polar o-phase of ZrO2 (Pca2₁), (111) film at +1% biaxial strain | HSE06 on r2SCAN+rVV10 geometries (remark: not checked against measurements) | computed band gap 5.50 eV
C(0001) (graphite), one impact of a neutral 30 eV Ar atom, incident along the normal, on a line that passes 0.70 Å from C at the top and 0.72 Å from C at the top, slab at 0 K, depths below the host's highest atom, negative above it | r2SCAN molecular dynamics (remark: one trajectory, not a mean) | gain in potential energy (at 239.3 fs) 10.64 eV
gaseous NCl | PBE0-D3(BJ) | dipole moment 1.14 D | HOMO energy -8.19 eV | computed HOMO-LUMO gap 5.48 eV | zero-point energy 5.1 kJ/mol | standard entropy at 298 K 224 J/(mol K) | harmonic wavenumber of the strongest infrared band 860 cm-1
cubic elemental silicon [Fd-3m], substitutional Sc on the Si site at the (111) extrinsic stacking fault, charge -1, relative to its site in the bulk | HSE06 on r2SCAN geometries (VASP) (remark: not checked against measurements; a lower structure may be missing) | site energy (1.2 Å from the fault's middle, in cubic stacking) -0.052 eV | site energy (2.0 Å from the fault's middle, in hexagonal stacking) -0.026 eV
H_O in a-InGaZnO4 (cooling rate 3 K/ps) | HISS (remark: a learned potential made the glass; not checked against measurements; in r2SCAN it would probably ionise first at some sites) | standard deviation over sites of the lowest single-hop barrier (charge +1, H moves among the metals) 0.74 eV | standard deviation over sites of the lowest single-hop barrier (charge +1, from H on metal to a hydroxyl) 0.30 eV
zinc-blende gallium(III) arsenide, Ir_i, net spin 1 μB at charge +2 and 2 μB at charge +1 | hybrid DFT (HSE06) (remark: the spin is unsure; such values missed their lab check) | emission width at 0 K (electron capture at charge +2) 0.10 eV
CsCl-type AgLa, r2SCAN structure | LAK + Boltzmann transport with a constant mean free path (remark: not checked against measurements; the lattice has imaginary phonons at 295 K in one or more functionals) | transverse orbital magnetoresistance Δρ/ρ (averaged over three axes, with field times mean free path at 100 T nm) 0.38 % | transverse orbital magnetoresistance Δρ/ρ (averaged over three axes, with field times mean free path at 1000 T nm) 19 % | longitudinal orbital magnetoresistance Δρ/ρ (averaged over three axes, with field times mean free path at 100 T nm) 0.086 % | longitudinal orbital magnetoresistance Δρ/ρ (averaged over three axes, with field times mean free path at 1000 T nm) 2.5 %
ClF3 adsorption on hydroxylated hexagonal La2O3(0001), OH coverage 10.0 nm⁻², coverage 0.83 per nm², intact | ωB97M-V//r2SCAN+rVV10 (remark: not checked against measurements; one of several forms of this termination; the surface is metastable, as it has a lower form; at best metastable, as a reacted form is lower in r2SCAN+rVV10) | adsorption energy (negative if bound) -1.49 eV
copper interstitial in amorphous TiO2, charge +1, Fermi level at mid-gap, mean over cells' lowest sites | DD-PBE0 on r2SCAN geometries (remark: not checked against measurements; a learned potential made the glass) | solution energy (against a free Cu atom) -3.63 eV
4H-carborundum, Mn_Si, 4H polytype, charge -2, spin 5/2, on the hexagonal site of Si, about C3v symmetry, nucleus: C with 3 Si at 1.81 to 1.82 Å and 1 Mn at 2.07 Å, 2.07 Å from the atom with the most spin | r2SCAN on HSE06 geometries | net spin on the atom (in its Voronoi cell) 0.050 electrons
amorphous In-Ga-Zn-O (In:Ga:Zn = 1:3:6), Zn atom (bonded to 3 O; to 4 O without the defect; 2.45 Å from the defect) at an O vacancy (charge 0; the missing O was bonded to 1 In, 1 Ga and 1 Zn; nearest metals Ga at 1.7 Å, In at 1.8 Å, Zn at 2.5 Å, Zn at 3.3 Å and Zn at 3.5 Å) | DFT (r2SCAN) (remark: such values missed their lab check; a learned potential made the glass) | quadrupole coupling C_Q of ⁶⁷Zn 45.0 MHz | field-gradient asymmetry η 0.70
wurtzite ZnO with Mg on 16.7% of the cation sites, (0001) film at -3% biaxial strain, one quasi-random Zn40Mg8O48 cell | r2SCAN+rVV10 (remark: not checked against measurements) | longitudinal sound speed along c at open circuit 7.33 km/s
(101) face of alpha-cristobalite SiO2 carrying 4.9 hydroxyls per square nanometre as single silanols, N atom (in C16H36MgN4; bonded to H and 2 C; donating an H bond to O; one of 2 alike) of reacted bis(N,N'-diisopropylacetamidinato)magnesium (turned into C16H36MgN4 (with H2 from the slab, on O)), coverage 0.61 per nm² | r2SCAN on r2SCAN+rVV10 geometries (remark: other products may be lower) | Bader charge of N (ground state) -1.36 e | Bader charge of N (with the core hole, counting its charge) -1.26 e | adsorbate's gain of Bader electrons with the core hole (which overstates the charge transfer) 0.09 | range of the initial-state N 1s shifts over the like atoms (highest less lowest) 0.33 eV
β-trisilicon tetranitride [P63/m], Fe_i, charge +1, 3 unpaired electrons, no free-carrier scattering, 1e20 defects/cm³ | PBEsol (partly with r2SCAN force constants) + T-matrix and Boltzmann transport (remark: the same calculation in r2SCAN missed its lab check on dopants that give free carriers; the defect's scattering is probably a little low; leaves out scattering by the defect's spin or reorientation; this method makes the pure crystal's conductivity far too high) | mean phonon-defect scattering rate from the force-constant change alone (2 THz) 0.16 ns⁻¹ | mean phonon-defect scattering rate from the force-constant change alone (3 THz) 1.2 ns⁻¹ | mean phonon-defect scattering rate from the force-constant change alone (4 THz) 1.6 ns⁻¹ | mean phonon-defect scattering rate from the force-constant change alone (6 THz) 14 ns⁻¹ | mean phonon-defect scattering rate from the force-constant change alone (8 THz) 34 ns⁻¹ | mean phonon-defect scattering rate from the force-constant change alone (12 THz) 35 ns⁻¹
rhombohedral Ni9Ti2Zr [R-3m] | DFT (r2SCAN) | lattice constant a (hexagonal axes) 5.124 Å | lattice constant c (hexagonal axes) 18.796 Å
Hf(NMe2)4 adsorbed on aminated monoclinic HfO2(001), with 3.8 bridging NH2 and 3.8 bridging OH per nm², coverage 0.95 per nm², intact | RPA+rSE@PBEsol//r2SCAN+rVV10 (remark: not checked against measurements; the surface is metastable, as it has a lower form; at best metastable, as a reacted form is lower in r2SCAN+rVV10) | adsorption energy (negative if bound) -1.73 eV